At the r2SCAN+rVV10//rev-vdW-DF2 level, the surface reaction H₂(ads) → 2 H(ads) on Ru(0001) with 1.3 preadsorbed EtCp ligands per nm² (A = 1.59 nm²) (remark: the same calculation in rev-vdW-DF2 missed its lab check on clean surfaces' barriers; the clean surface's cell may differ in width) shows a transition-state destabilization relative to the clean surface, both energies referenced to the gas (positive = less stable) of 0.04 eV.
According to rev-vdW-DF2, the reaction MoO* → Mo* + O* on Mo(110) precovered with 10.7 O per nm² (1.12 nm² cell) (remark: this method missed its lab check on clean surfaces' barriers; the layer has a lower arrangement that the search missed; the saddle has no imaginary mode on a rigid slab; the layer rearranges into a higher form than its reference, and a lower one may exist) has a transition-state destabilization relative to the clean surface, both energies referenced to the gas (positive = less stable) of 1.69 eV.